DFT results

Calculations on the etch step (*O)Si(CH3)3 + HF(g) + NH3(g) → (*O)SiF(CH3)2 + CH4(g) + NH3(g) (HF replacing CH3, with NH3 as the proton's relay) on trimethylsilylated α-cristobalite SiO2(101) with 2.4 OSiMe3 and 2.4 OH per nm² (lateral cell area of 1.63 nm²) with ωB97M-V//r2SCAN+rVV10 (remark: r2SCAN+rVV10 missed its lab check on barriers; a higher saddle may lie on the way) yield a forward activation barrier starting from the adsorbed reactant of 2.17 eV, a transition-state energy vs. reactants at infinite separation of 0.82 eV and a reverse barrier height referenced to the adsorbed products of 3.23 eV.
With HSE06 hybrid DFT, we obtain for a TiN(001)/a-HfO2/TiN(001) stack with 5.2 × 10¹⁴ cm⁻² of additional O (remark: one small model of the interface) an interfacial electron transfer into the electrode per unit area (Bader charge analysis) of -5.50 per nm².